Simulation summary

crystal  space group  theory  inverse range of the screening [Å⁻¹]
tetragonal LiZn<sub>2</sub>AlSe<sub>4</sub>  I-4, tetragonal  a fit to the RPA's screening (on r2SCAN's bands)  1.19
YBi2O4Cl  P4/mmm  a fit to the RPA's screening (on r2SCAN's bands)  1.35
tetragonal ZnBeS<sub>2</sub>  I-42d, tetragonal  a fit to the RPA's screening (on r2SCAN's bands)  1.32
KLaGeSe4  P21  a fit to the RPA's screening (on r2SCAN's bands)  1.19
KIO3  R3c  a fit to the RPA's screening (on r2SCAN's bands)  1.31
PbCdBr3  R-3  a fit to the RPA's screening (on r2SCAN's bands)  1.15
demicheleite-(Br) (bismuth sulfobromide)  -  a fit to the RPA's screening (on r2SCAN's bands)  1.21
tetragonal Sr<sub>3</sub>Ga<sub>2</sub>O<sub>5</sub>I<sub>2</sub>  I4/mmm, tetragonal  a fit to the RPA's screening (on r2SCAN's bands)  1.33
orthorhombic Na<sub>2</sub>MgCl<sub>4</sub>  Pbam, orthorhombic  a fit to the RPA's screening (on r2SCAN's bands)  1.27
monoclinic RbGeCl<sub>3</sub> (rubidium germanium chloride)  P2<sub>1</sub>/m, monoclinic  a fit to the RPA's screening (on r2SCAN's bands)  1.23